Calculated properties

a Ge dangling bond backed by two Si and one Ge near the interface of SiO$_{2}$ on relaxed Si$_{0.25}$Ge$_{0.75}$(001) (1.4 Å into the Si0.25Ge0.75 from interface 1, total charge 0, reaction: Ge• + NH3 → Ge-NH2 + H) was studied in DFT-r2SCAN (remark: one path at one site in one model; the released atom ends up bonded, not free; an end point may not be fully relaxed; the products have a lower arrangement; not checked against measurements), where its energy of the final state relative to the neutral dangling bond alone and NH3 in the gas equals 0.98 eV.
Within DFT-r2SCAN, a Si dangling bond back-bonded to three Si atoms near the HfO$_{2}$/Si(001) interface (0.6 Å into the Si from interface 1, the upper (001) face of Si against HfO2, total charge 0, reaction: Si• + NH3 → Si-NH2 + H) (remark: one path at one site in one model; the bonds that change differ from those named; the released atom ends up bonded, not free; the products have a lower arrangement; not checked against measurements) is found to have an energy of the final state relative to the neutral dangling bond alone and NH3 in the gas of 0.58 eV.
Within DFT-HSE06, a near-interface Si dangling bond backed by three O, SiO$_{2}$ on Si(001) (3.1 Å into the amorphous SiO2 from interface 1, total charge 0, reaction: Si• + NH3 → Si-NH2 + H) (remark: one path at one site in one model; the bonds that change differ from those named; the products have a lower arrangement; not checked against measurements) is found to have an energy of the final state relative to the neutral dangling bond alone and NH3 in the gas of -0.18 eV.